At the HSE06 level, TiMo6S8 in No. 1 shows a calculated bandgap energy of 0.78 eV.
According to r2SCAN+U, MnTiGeO5 in No. 58 has a net magnetic moment μ of 0.00 μB/atom.